Simulation summary

r2SCAN+rVV10 gives a single Al adatom on Au(111) under 3% of biaxial compression a distance to the nearest Au atom (at its lowest site) of 2.50 Å, a height above the clean surface's outermost atom (at its lowest site) of 1.89 Å, a Bader charge (at its lowest site) of 1.24 e, a magnitude of its Hirshfeld spin moment (at its lowest site) of 0.00 μB and an energy in the hcp hollow less that in the fcc hollow of 0.051 eV.